Computed values

crystal  system  method  remark  result
gas-phase protolysis Ni(Me-amd)2 + HI → Ni(Me-amd)I + HMe-amd  HMe-amd: N,N'-dimethylacetamidine, Me-amd: N,N'-dimethylacetamidinate  ωB97M-V//ωB97X-D3(BJ)  this method missed its lab check on activation energies; spin-contaminated  transition-state enthalpy at 298 K (relative to the separated reactants, singlet path, step 2 of 2) -89.1 kJ/mol
the gas-phase ligand exchange Rh(CH2CHCH2)(CO)2 + GeH4 → RhH(CO)2 + GeH3CH2CHCH2  -  ωB97M-V//ωB97X-D3(BJ)  not checked against measurements  transition-state enthalpy at 298 K (relative to the separated reactants, singlet path, step 2 of 2) 62.7 kJ/mol
ligand-exchange pathway from SiH(OCH3)3 + SiH4 to SiH2(OCH3)2 + SiH3OCH3 in the gas phase  -  r²SCAN-D4//ωB97X-D3(BJ)  not checked against measurements; part of the path wasn't followed, so the barrier may be higher  transition-state enthalpy at 298 K (relative to the separated reactants, singlet path) 95.7 kJ/mol
the gas-phase reaction Mo(N(CH3)2)4 + cyclo[OSiH2OSiH2] → Mo(OSiH2OSiH2N(CH3)2)(N(CH3)2)3  second reactant: a molecular model of a siloxane ring of two Si; surface modeled: silica  r²SCAN-D4//ωB97X-D3(BJ)  not checked against measurements; part of the path wasn't followed, so the barrier may be higher  transition-state enthalpy at 298 K (relative to the separated reactants, singlet path, step 2 of 2) -60.7 kJ/mol
exchange reaction TaI5(g) + Al(N(CH3)2)3(g) → Ta(N(CH3)2)I4(g) + Al(N(CH3)2)2I(g)  -  PBE0-D3(BJ)//ωB97X-D3(BJ)  not checked against measurements; one step's saddle wasn't found in DFT  transition-state enthalpy at 298 K (relative to the separated reactants, singlet path, step 2 of 2) -78.0 kJ/mol
gas-phase ligand exchange Ru(acac)2(CO)2 + BH3 → RuH(acac)(CO)2 + BH2OC(CH3)(CHC(CH3)(O))  acac: acetylacetonate  PW6B95-D3(BJ)//ωB97X-D3(BJ)  not checked against measurements  transition-state enthalpy at 298 K (relative to the separated reactants, singlet path, step 2 of 2) -57.4 kJ/mol
formation of HfI3 and SiCl3I from HfI4 and SiCl3 via gas-phase abstraction  -  ωB97M-V//ωB97X-D3(BJ)  this method missed its lab check on activation energies; the saddle lies below the separated products; part of the path wasn't followed, so the barrier may be higher; strong spin-orbit coupling is left out  transition-state enthalpy at 298 K (relative to the separated reactants, doublet path) 22.4 kJ/mol
gas-phase reaction Ru(EtCp)(dmpd) + Si(NH2)4 → Ru(EtCp)(NH2) + Si(NH2)3(CH(C(CH2)(CH3))2)  second reactant: a molecular model of an amino group; surface modeled: silicon nitride; dmpd: 2,4-dimethylpentadienyl  PBE0-D3(BJ)//ωB97X-D3(BJ)  not checked against measurements; another of the model's groups binds in the highest saddle, which may lie too low  transition-state enthalpy at 298 K (relative to the separated reactants, singlet path, step 1 of 2) 200.8 kJ/mol
ligand-exchange pathway from WBr5 + BCl3 to WBr4Cl + BBrCl2 in the gas phase  -  PW6B95-D3(BJ)//ωB97X-D3(BJ)  not checked against measurements; strong spin-orbit coupling is left out  transition-state enthalpy at 298 K (relative to the separated reactants, doublet path, step 1 of 2) 1.1 kJ/mol
gas-phase reaction Ta(NH2)I4 + NH3 → Ta(NH2)2I3 + HI  -  r²SCAN-D4//ωB97X-D3(BJ)  the same calculation in ωB97M-V missed its lab check on activation energies  transition-state enthalpy at 298 K (relative to the separated reactants, singlet path, step 2 of 2) 3.7 kJ/mol
the gas-phase protolysis Pt(CH2CHCH2)2 + HI → Pt(CH2CHCH2)I + CH3CHCH2  -  r²SCAN-D4//ωB97X-D3(BJ)  the same calculation in ωB97M-V missed its lab check on activation energies  transition-state enthalpy at 298 K (relative to the separated reactants, singlet path, step 1 of 2) 11.3 kJ/mol
gas-phase reaction W(OH)3Br2 + H2O → W(OH)4Br + HBr  -  PBE0-D3(BJ)//ωB97X-D3(BJ)  the same calculation in ωB97M-V missed its lab check on activation energies; strong spin-orbit coupling is left out  transition-state enthalpy at 298 K (relative to the separated reactants, doublet path, step 1 of 2) -20.5 kJ/mol
gas-phase ligand exchange NbH3Cp2 + AlH3 → NbH4Cp + AlH2Cp  -  r²SCAN-D4//ωB97X-D3(BJ)  not checked against measurements  transition-state enthalpy at 298 K (relative to the separated reactants, singlet path, step 1 of 2) 58.1 kJ/mol
the gas-phase ligand exchange TaH(CH3)2Cl2 + BH3 → TaH2(CH3)Cl2 + BH2CH3  -  r²SCAN-D4//ωB97X-D3(BJ)  not checked against measurements  transition-state enthalpy at 298 K (relative to the separated reactants, singlet path, step 2 of 2) -114.1 kJ/mol
gas-phase ligand exchange Ru(Me-amd)2(CO)2 + AlCl3 → Ru(Me-amd)Cl(CO)2 + Al(Me-amd)Cl2  Me-amd: N,N'-dimethylacetamidinate  r²SCAN-D4//ωB97X-D3(BJ)  not checked against measurements  transition-state enthalpy at 298 K (relative to the separated reactants, singlet path, step 1 of 2) -139.9 kJ/mol
gas-phase reaction Pt(OH)F5 + H2O → Pt(OH)2F4 + HF  -  PW6B95-D3(BJ)//ωB97X-D3(BJ)  the same calculation in ωB97M-V missed its lab check on activation energies; strong spin-orbit coupling is left out  transition-state enthalpy at 298 K (relative to the separated reactants, triplet path, step 1 of 2) 33.6 kJ/mol
ligand-exchange pathway from TaBr5 + BCl3 to TaBr4Cl + BBrCl2 in the gas phase  -  r²SCAN-D4//ωB97X-D3(BJ)  not checked against measurements  transition-state enthalpy at 298 K (relative to the separated reactants, singlet path, step 1 of 2) 7.5 kJ/mol
gas-phase ligand exchange Sc(Me-amd)Cp2 + Si2H6 → ScHCp2 + CH3NC(CH3)N(CH3)SiH2SiH3  Me-amd: N,N'-dimethylacetamidinate  PW6B95-D3(BJ)//ωB97X-D3(BJ)  not checked against measurements  transition-state enthalpy at 298 K (relative to the separated reactants, singlet path, step 1 of 2) 31.9 kJ/mol
gas-phase oxygen atom transfer (OAT) reaction of Ir(CH2CHCH2)(CO)3 with N2O forming IrO(CH2CHCH2)(CO)3 and N2  -  r²SCAN-D4//ωB97X-D3(BJ)  the same calculation in ωB97M-V missed its lab check on activation energies; a far lower saddle may exist  transition-state enthalpy at 298 K (relative to the separated reactants, singlet path, step 1 of 2) 174.9 kJ/mol
gas-phase protolysis MoCp2Cl2 + N2H4 → Mo(NH2NH)CpCl2 + CpH  -  PBE0-D3(BJ)//ωB97X-D3(BJ)  the same calculation in ωB97M-V missed its lab check on activation energies; a far lower saddle may exist  transition-state enthalpy at 298 K (relative to the separated reactants, triplet path, step 1 of 2) 72.9 kJ/mol
ligand-exchange pathway from ZrF4 + SiCl4 to ZrClF3 + SiCl3F in the gas phase  -  r²SCAN-D4//ωB97X-D3(BJ)  not checked against measurements; part of the path wasn't followed, so the barrier may be higher  transition-state enthalpy at 298 K (relative to the separated reactants, singlet path) 44.6 kJ/mol
gas-phase transfer of the allyl ligand from CpMo(CO)2(allyl) to AlH(CH3)2, yielding CpMo(CO)2H and Al(CH2CHCH2)(CH3)2  -  r²SCAN-D4//ωB97X-D3(BJ)  not checked against measurements  transition-state enthalpy at 298 K (relative to the separated reactants, singlet path, step 2 of 2) 61.1 kJ/mol
gas-phase reaction of (acac)Ir(cod) with SiH2Cl2 to form Ir(SiHCl2)(cod) and enolic acetylacetone  Hacac: acetylacetone (enol), acac: acetylacetonate, cod: 1,5-cyclooctadiene  ωB97M-V//ωB97X-D3(BJ)  not checked against measurements  transition-state enthalpy at 298 K (relative to the separated reactants, singlet path, step 1 of 2) 3.5 kJ/mol
gas-phase silyl group transfer between IrCl(CO)3 and Si2Cl6 producing Ir(SiCl3)(CO)3 and SiCl4  -  r²SCAN-D4//ωB97X-D3(BJ)  not checked against measurements  transition-state enthalpy at 298 K (relative to the separated reactants, singlet path, step 1 of 2) 99.7 kJ/mol